crystal & system & functional & surface energy [J/m²] \\
\hline
C15b ZrNi$_{5}$ & (211) slab & r²SCAN & 2.43 \\